[r2SCAN] Ca8Au2N3 [C2/m, #12]: C_abs/V of a small sphere in water (400–700 nm) = 15 μm²/μm³, C_abs/V of a small sphere in water (700–1350 nm) = 21 μm²/μm³
[r2SCAN] PdP2 [Pa-3, #205]: energy above the convex hull = 59 meV per atom, E_coh = 4.06 eV atom⁻¹, volumetric mass density = 5.91 g/cm^3 [experimental value: PdP2 (C2/c): density = 5.638 g/cm³ (x-ray)]
[r2SCAN+rVV10] Nb2SiS10 [P21212]: electron effective mass = 9.10 m0
[r2SCAN] Mg8Ir2Zn [C2/m, #12] (remark: metallic, and in good metals electrons carry most of the heat): K/G = 1.93, longitudinal speed of sound = 4.48 km/s, shear wave velocity = 2.48 km/s, average acoustic velocity = 2.77 km/s, Debye temp. = 313 K, lower limit of lattice thermal conductivity = 0.76 W m-1 K-1